monoclinic K3Na2NpO6 (space group C2/m) was studied in r2SCAN shifted to the HSE06 gap+SOC, where its refractive index extrapolated to infinite wavelength equals 1.82, its high-frequency dielectric constant ε_∞ equals 3.33, its real refractive index (589 nm) equals 1.88, its double refraction at long wavelengths equals 0.007, its 589 nm birefringence equals 0.004 and its Abbe coefficient equals 19.

trigonal AgScTe2 (space group P-3m1) was studied in r2SCAN shifted to the HSE06 gap+SOC, where its refractive index extrapolated to infinite wavelength equals 3.49, its high-frequency dielectric constant ε_∞ equals 12.2, its real refractive index (589 nm) equals 4.34, its double refraction at long wavelengths equals 0.069, its 589 nm birefringence equals 0.844 and its E_onset (direct absorption, α = 1/μm) equals 1.46 eV.

K3TlBr4 (space group I4/mmm) was studied in r2SCAN shifted to the HSE06 gap+SOC, where its refractive index extrapolated to infinite wavelength equals 1.80, its high-frequency dielectric constant ε_∞ equals 3.23, its real refractive index (589 nm) equals 1.86, its double refraction at long wavelengths equals 0.039, its 589 nm birefringence equals 0.060 and its Abbe coefficient equals 16.

Within r2SCAN shifted to the HSE06 gap, trigonal ordered Rb1.5Na0.5TeO3 (space group P-3m1) is found to have a refractive index extrapolated to infinite wavelength of 1.73, a high-frequency dielectric constant ε_∞ of 2.99, a real refractive index (589 nm) of 1.77, a double refraction at long wavelengths of 0.092, a 589 nm birefringence of 0.106 and an Abbe coefficient of 27.

Within r2SCAN+rVV10 shifted to the HSE06 gap, C14H10O10 (space group P-1) is found to have a refractive index extrapolated to infinite wavelength of 1.98, a high-frequency dielectric constant ε_∞ of 3.93, a real refractive index (589 nm) of 2.15, a double refraction at long wavelengths of 0.701, a 589 nm birefringence of 0.915 and an Abbe coefficient of 4.9.

tetragonal CeNBr (space group P4/nmm) was studied in r2SCAN+rVV10 shifted to the HSE06 gap, where its refractive index extrapolated to infinite wavelength equals 2.68, its high-frequency dielectric constant ε_∞ equals 7.18, its real refractive index (589 nm) equals 3.14, its double refraction at long wavelengths equals 0.217, its 589 nm birefringence equals 0.335 and its E_onset (direct absorption, α = 1/μm) equals 2.53 eV.

monoclinic Na3Rh2VSe6 (space group C2/m) was studied in r2SCAN shifted to the HSE06 gap, where its refractive index extrapolated to infinite wavelength equals 3.03, its high-frequency dielectric constant ε_∞ equals 9.15, its real refractive index (589 nm) equals 3.08, its double refraction at long wavelengths equals 0.536, its 589 nm birefringence equals 0.132 and its E_onset (direct absorption, α = 1/μm) equals 1.67 eV.

Within r2SCAN+rVV10 shifted to the HSE06 gap, triclinic C15H8Br2N2 (space group P-1) is found to have a refractive index extrapolated to infinite wavelength of 1.87, a high-frequency dielectric constant ε_∞ of 3.48, a real refractive index (589 nm) of 1.93, a double refraction at long wavelengths of 0.290, a 589 nm birefringence of 0.350 and an Abbe coefficient of 16.

Within r2SCAN shifted to the HSE06 gap, triclinic Lu3Y13O24 (space group P1) is found to have a refractive index extrapolated to infinite wavelength of 1.89, a high-frequency dielectric constant ε_∞ of 3.58, a real refractive index (589 nm) of 1.92, a double refraction at long wavelengths of 0.001, a 589 nm birefringence of 0.001 and an Abbe coefficient of 46.

Within r2SCAN shifted to the HSE06 gap, trigonal AgTaWO6 (space group P-31c) is found to have a refractive index extrapolated to infinite wavelength of 2.26, a high-frequency dielectric constant ε_∞ of 5.12, a real refractive index (589 nm) of 2.38, a double refraction at long wavelengths of 0.094, a 589 nm birefringence of 0.082 and an Abbe coefficient of 13.

Within r2SCAN shifted to the HSE06 gap, orthorhombic LiAgGeO3 (space group Pnma) is found to have a refractive index extrapolated to infinite wavelength of 2.07, a high-frequency dielectric constant ε_∞ of 4.27, a real refractive index (589 nm) of 2.13, a double refraction at long wavelengths of 0.100, a 589 nm birefringence of 0.116 and an E_onset (direct absorption, α = 1/μm) of 3.61 eV.

Within r2SCAN shifted to the HSE06 gap, tetragonal Sr3Lu2O5Br2 (space group I4/mmm) is found to have a refractive index extrapolated to infinite wavelength of 1.88, a high-frequency dielectric constant ε_∞ of 3.53, a real refractive index (589 nm) of 1.91, a double refraction at long wavelengths of 0.013, a 589 nm birefringence of 0.014 and an Abbe coefficient of 41.

rhombohedral Rb4LaNp3S8 (space group R-3m) was studied in r2SCAN+rVV10 shifted to the HSE06 gap, where its refractive index extrapolated to infinite wavelength equals 2.31, its high-frequency dielectric constant ε_∞ equals 5.36, its real refractive index (589 nm) equals 2.63, its double refraction at long wavelengths equals 0.329, its 589 nm birefringence equals 0.590 and its E_onset (direct absorption, α = 1/μm) equals 1.65 eV.

triclinic Co3(SeO3)3·H2O (space group P-1) was studied in r2SCAN+U shifted to the HSE06 gap, where its refractive index extrapolated to infinite wavelength equals 1.84, its high-frequency dielectric constant ε_∞ equals 3.39, its real refractive index (589 nm) equals 1.88, its double refraction at long wavelengths equals 0.070, its 589 nm birefringence equals 0.075 and its Abbe coefficient equals 34.

Within r2SCAN shifted to the HSE06 gap, rhombohedral Mg3B7O13F (space group R3c) is found to have a refractive index extrapolated to infinite wavelength of 1.58, a high-frequency dielectric constant ε_∞ of 2.50, a real refractive index (589 nm) of 1.59, a double refraction at long wavelengths of 0.020, a 589 nm birefringence of 0.020 and an Abbe coefficient of 99.

Within r2SCAN shifted to the HSE06 gap, monoclinic RbKZrO3 (space group C2/c) is found to have a refractive index extrapolated to infinite wavelength of 1.73, a high-frequency dielectric constant ε_∞ of 2.99, a real refractive index (589 nm) of 1.76, a double refraction at long wavelengths of 0.077, a 589 nm birefringence of 0.081 and an Abbe coefficient of 40.

Rb2SrCeTe4 (space group P2/m) was studied in r2SCAN+rVV10 shifted to the HSE06 gap, where its refractive index extrapolated to infinite wavelength equals 2.47, its high-frequency dielectric constant ε_∞ equals 6.09, its real refractive index (589 nm) equals 2.94, its double refraction at long wavelengths equals 0.253, its 589 nm birefringence equals 0.445 and its E_onset (direct absorption, α = 1/μm) equals 1.59 eV.

orthorhombic CdGa2Cl4 (space group Pbam) was studied in r2SCAN+rVV10 shifted to the HSE06 gap, where its refractive index extrapolated to infinite wavelength equals 2.04, its high-frequency dielectric constant ε_∞ equals 4.18, its real refractive index (589 nm) equals 2.13, its double refraction at long wavelengths equals 0.043, its 589 nm birefringence equals 0.054 and its Abbe coefficient equals 16.